| Formula | Space group | Case | Functional | Remark | Result | measured |
|---|---|---|---|---|---|---|
| CdAl4P4Te | #160 | - | mBEEF | - | formation energy from the elements -0.62 eV/atom | - |
| Sr3SSe2 | #164 | - | HSE06 hybrid DFT | - | computed minimum direct band gap 3.728 eV | - |
| Ag8SF6 | R-3 | - | AK13 | - | computed bandgap 0.82 eV | - |
| CsErS2 | #166 | (0001) in-plane biaxial strain of +2.4% | DFT (PBEsol) | - | maximum spin magnetic moment on a single atom 2.767 μ_B; ΔE vs. the undeformed cell 7.722 meV per atom; average in-plane stress (tensile positive) 1.808 GPa | - |
| In2B2P3As | P-4m2 | - | DFT (PBEsol) | - | lowest zone-center optical phonon frequency (negative if imaginary) 25.40 cm⁻¹ | - |
| GaSb | - | applied [110]–[001] shear of +2.25% | r2SCAN meta-GGA | - | ΔE vs. the undeformed cell 1.956 meV per atom; σ_shear 0.968 GPa | - |
| TaNbAl6 | P4/mmm | - | PBEsol+DMFT | - | largest long-lived d-shell local moment in the paramagnetic state 0.296 μ_B; max. d-shell μ_inst 1.765 μ_B; mass enhancement m*/m 1.083 | - |
| CaCdMgSi2 | #119 | - | PET-MAD-S 1.6 (machine-learned potential) | - | bulk modulus K 59 GPa | - |
| ZrGaSe | #129 | - | SCAN | - | atomic volume 19.2 Å3/atom | - |
| hexagonal Pd2Ge | - | (0001) in-plane biaxial strain of -2% | r2SCAN meta-GGA | - | length of lattice vector a 6.541 Å; c 3.629 Å; density 10.58 g cm⁻³; mean distance to the closest neighbouring atom 2.500 Å; minimum first-shell distance around Pd 2.443 Å; longest Pd–neighbour distance in the first coordination sphere 2.919 Å | unstrained Pd2Ge (Fe2P type, P-62m): a = 6.712, c = 3.408 Å, density = 10.69 g/cm³ (X-ray density) |
| ordered AlAs0.25Sb0.75 | #156 | -1.5% [0001] uniaxial strain | PET-OMat-S (machine-learned potential) | - | atomic volume 28.3 Å3/atom | - |
| InGa3As2Bi2 | #38 | - | r2SCAN meta-GGA | - | density 6.454 g cm⁻³; mean distance to the closest neighbouring atom 2.589 Å; length of lattice vector a 4.329 Å; lattice parameter b 8.599 Å; c 12.33 Å; average distance from the Bi site to its 4 nearest neighbors 2.740 Å | - |
| Rb3ClI2 | #164 | - | MACE-MPA-0 (machine-learned potential) | - | bulk modulus K 11 GPa | - |
| In3S2 | #166 | - | r2SCAN meta-GGA | without LO-TO splitting | highest Γ-point phonon frequency 241 cm⁻¹ | - |
| LaRh2In2B | #123 | - | PET-OMat-S (machine-learned potential) | - | bulk modulus K 105 GPa | - |
| LuScAs2O8 | I-4m2 | - | DFT (PBEsol) | without LO-TO splitting | highest Γ-point phonon frequency 883 cm⁻¹ | - |
| AlIn3AsSb3 | #8 | - | PET-OMat-S (machine-learned potential) | - | formation energy from the elements -0.15 eV/atom | - |
| Be5Se2Te3 | I-4m2 | at 6 GPa | PET-OMat-S (machine-learned potential) | - | average lattice thermal conductivity at 300 K 46.55 W/m-K; lattice thermal conductivity κ⊥ (normal to c) at 300 K 54.55 W/m-K; lattice thermal conductivity (κxx + κyy + κzz)/3 at 300 K with one isotope per element 64.18 W/m-K | - |
| KNa2P | #59 | - | DFT (PBEsol) | - | atomic volume 27.5 Å3/atom | - |
| K3AuI2 | #139 | - | PET-MAD-S 1.6 (machine-learned potential) | without LO-TO splitting | highest Γ-point phonon frequency 123 cm⁻¹ | - |
| Cs2NaInH6 | Fm-3m | - | DD-RSH-CAM | - | computed bandgap 3.32 eV | - |
| Ga3AlP4 | P-4m2 | - | r2SCAN meta-GGA | - | atomic volume 20.3 Å3/atom | - |
| AgCuSb | #216 | under biaxial strain of -4.5% in the (001) plane, other dimensions fixed | BEEF-vdW | - | N(E) within ~0.2 eV of EF 0.333 states/eV per atom; Fermi velocity averaged over the Fermi surface 9.900 10⁵ m/s; ΔE vs. the undeformed cell 45.01 meV per atom; average in-plane stress (tensile positive) -8.749 GPa | - |
| MgLaAg2Al | #119 | at the lattice parameters of MgLaCu2Al | HSEsol | - | lowest zone-center optical phonon frequency (negative if imaginary) 96.32 cm⁻¹ | - |